Calculated properties

Within r²SCAN+rVV10, antipolar orthorhombic (Pbca) Hf0.5Zr0.5O2 with Gd on 6.25% of the cation sites and compensating vacancies on 1.56% of the O sites (clamped to the polar phase's (111) plane at -1% biaxial strain, in its own lowest orientation, one quasi-random Hf15Zr15Gd2O63 cell) is found to have an effective coordination number of gadolinium of 6.4, a mean bond length around Gd of 2.281 Å, an effective coordination number of hafnium of 6.8, a mean bond length around Hf of 2.127 Å, an effective coordination number of zirconium of 6.7 and a mean bond length around Zr of 2.139 Å.